formula, space group, case, functional, remark, result
Si2CGe, R3m, "under uniaxial strain of +1% in the [0001] direction, other dimensions fixed", GFN1-xTB (tight binding), -, "density of states within about 0.2 eV of the Fermi level 0.125 states/eV per atom; energy relative to the unstrained cell 1.384 meV/atom; uniaxial stress, positive in tension 2.554 GPa"
NbZrN2, P4/mmm, -1.2% isotropic strain within the (110) plane, PBE, -, "density of states within about 0.2 eV of the Fermi level 0.449 states/eV per atom; mean Fermi velocity 8.142 10⁵ m/s; energy relative to the unstrained cell 6.561 meV/atom; mean in-plane stress, positive in tension -7.979 GPa"
FeB-type titanium monosilicide, -, "under uniaxial strain of +2% in the [100] direction, other dimensions fixed", r²SCAN, -, density of states within about 0.2 eV of the Fermi level 0.295 states/eV per atom
Pb3Ge2Si, P3m1, using the Sn3Ge2Si cell parameters, PBE, -, density of states within about 0.2 eV of the Fermi level 0.117 states/eV per atom
ordered PtGe0.25Si0.75, Pm, -, PBEsol, -, density of states within about 0.2 eV of the Fermi level 0.245 states/eV per atom
V2MoN3, Immm, -, r²SCAN, -, density of states within about 0.2 eV of the Fermi level 0.832 states/eV per atom
InWAs3, R-3c, on the lattice of LaWAs3, TPSS, -, density of states within about 0.2 eV of the Fermi level 0.623 states/eV per atom
ordered Sn0.5Si2Ge1.5C, Cm, -1% isotropic strain within the (001) plane, PBEsol, -, "density of states within about 0.2 eV of the Fermi level 0.080 states/eV per atom; energy relative to the unstrained cell 2.285 meV/atom; mean in-plane stress, positive in tension -2.086 GPa"
MgRu, P4/mmm, -, r²SCAN, -, density of states within about 0.2 eV of the Fermi level 1.367 states/eV per atom; mean Fermi velocity 3.685 10⁵ m/s
SnTiTe4, P2/m, uniaxially strained by -2% along [010], PBE+D3(BJ), -, "density of states within about 0.2 eV of the Fermi level 0.548 states/eV per atom; energy relative to the unstrained cell 2.154 meV/atom; uniaxial stress, positive in tension -1.086 GPa"
SnWS3Se, -, 2D slab, PBEsol, -, density of states within about 0.2 eV of the Fermi level 0.327 states/eV per atom
Zn3WS6, Fm-3m, -, LDA, doubtful, density of states within about 0.2 eV of the Fermi level 0.836 states/eV per atom
NbSe2, -, "sheet, +1% uniaxial strain in its plane, at right angles to a shortest lattice vector", PBE, -, "density of states within about 0.2 eV of the Fermi level 0.914 states/eV per atom; energy relative to the unstrained cell 0.781 meV/atom; uniaxial stress, positive in tension 0.773 N/m"
Nb2AlC MAX phase, P63/mmc, at 3 GPa, RPBE, -, density of states within about 0.2 eV of the Fermi level 0.392 states/eV per atom
NbZrPb2O6, P4/mmm, uniaxially strained by +2.4% along [100], PBEsol, -, "density of states within about 0.2 eV of the Fermi level 0.387 states/eV per atom; energy relative to the unstrained cell 1.759 meV/atom; uniaxial stress, positive in tension 2.150 GPa"
ordered Si0.5Sn0.5, P3m1, -1.5% isotropic strain within the (0001) plane, r²SCAN, -, density of states within about 0.2 eV of the Fermi level 0.163 states/eV per atom